## trigonal Ca₂CoI₆ in P3̄1m, no. 162, at 1 GPa
HSE06 results
remark: doubtful: the run may have ended in a false, metastable or unconverged electronic or spin state
calculated bandgap: 1.4 eV

## Ga2TeS in P3m1, P3m1 order with 33% unlike pairs
PBEsol+D3(BJ) results
remark: doubtful: it includes the strain energy of another functional's geometry
ΔEf: -0.4 eV per atom

## Ag2Cu7 in Immm
optB86b-vdW results
remark: doubtful: it includes the strain energy of another functional's geometry
ΔEf: 0.1 eV per atom

## SnGe in F-43m
vdW-DF2 results
DOS within ~0.2 eV of EF: 0.141 states/eV per atom
G_Hill: 21.70 GPa
single-crystal elastic constant C44: 26.96 GPa
polycrystalline shear wave velocity: 2.152 km s⁻¹
Debye temperature derived from elastic moduli: 219.3 K

## SnPt3S4Se4 in P3m1
r2SCAN+D3(BJ) results
calculated minimum vertical band gap: 0.936 eV

## AgAlPbTe4 in I-4
r2SCAN results
ΔEf: -0.3 eV per atom

## tetragonal Y₂Hf₃TiRh₆ in I4mm, no. 107
r2SCAN results
DOS within ~0.4 eV of EF: 0.686 states/eV per atom

## triclinic Pt₂S₂SeTe in P1, no. 1, P1 order with 50% unlike pairs
r2SCAN+rVV10 results
remark: doubtful: it includes the strain energy of another functional's geometry
energy relative to the Cm ordering with 46% unlike pairs: -1.578 meV per atom

## ScGaB2O6 in R-3
HSE06+BSE results
lowest direct exciton binding energy: 1.155 eV
energy of the lowest optically active exciton: 5.570 eV
refractive index at 589 nm including excitonic effects: 1.974

## orthorhombic TlPbBr₃ in Pnma, no. 62
LDA results
calculated minimum vertical band gap: 2.589 eV

## Au4MnS4 in I-42m
HSE06 results
total magnetic moment per atom: 0.4 μB per atom

## In3Al2As2Sb3 in R3m, on the lattice of In3Al2P2Sb3
r2SCAN results
mean nearest-neighbor separation: 2.602 Å
As-site bond length averaged over the 4 nearest neighbours: 2.613 Å

## rhombohedral Al₆C₃N₂ in R3̄m, no. 166, -0.5% uniaxial strain along [1-100]
PBEsol results
calculated bandgap: 0.0 eV

## tetragonal Sc₅As₄Se in I4/m, no. 87
PET-OMAD-S (machine-learned potential) results
G_Hill: 53.96 GPa
E_VRH: 134.2 GPa
single-crystal elastic constant C11: 188.1 GPa
single-crystal elastic constant C12: 45.60 GPa
single-crystal elastic constant C13: 27.19 GPa
single-crystal elastic constant C33: 209.0 GPa

## C10H8N2S2 in P21/c, at 2 GPa
r2SCAN+D3(BJ) results
remark: doubtful
reciprocal of the direction-averaged inverse hole effective mass: 1.096 m₀

## tetragonal Sr₄Cr₃O₁₀ in I4/mmm, no. 139, +0.8% biaxial strain in the (001) plane
r2SCAN results
remark: not the ground state
ε⊥ (normal to the (001) plane): -1.815 %

## rhombohedral Be₂Mg₃Se₂Te₃ in R3m, no. 160, +2% biaxial strain in the (0001) plane, other dimensions held
r2SCAN results
me*: 0.25 m₀

## monoclinic Mg₃Y₄Co₂ in P2/m, no. 10, +1.5% uniaxial strain along [100]
r2SCAN results
DOS within ~0.2 eV of EF: 0.774 states/eV per atom
E_strained − E_unstrained: 0.506 meV per atom
uniaxial stress (+ tensile, − compressive): 0.519 GPa

## triclinic C₅H₄As₂O₃Se₂ in P1̄, no. 2, at 2 GPa
DD-RSH-CAM results
calculated minimum vertical band gap: 3.054 eV

## triclinic C₄H₄TlI₃N₂ in P1̄, no. 2
HSE06+D3(BJ) results
calculated bandgap: 2.8 eV

## rhombohedral MgZn₆Te₇ in R3m, no. 160, +0.75% biaxial strain in the (11-20) plane
r2SCAN results
reciprocal of the direction-averaged inverse hole effective mass: 0.285 m₀
E_strained − E_unstrained: 0.835 meV per atom
average in-plane normal stress (+ tensile, − compressive): 0.693 GPa

## monoclinic InGa₆P₄Sb₃ in Cm, no. 8, +1.5% uniaxial strain along [010]
HSE06 results
calculated minimum vertical band gap: 0.813 eV
median energy of optical excitations: 4.251 eV

## cubic Rb₃CoH₆ in Fm3̄m, no. 225
PBEsol results
ΔEf: -0.2 eV per atom

## trigonal Hf₄TiS₅Se₅ in P3m1, no. 156
r2SCAN+D3(BJ) results
ΔEf: -1.7 eV per atom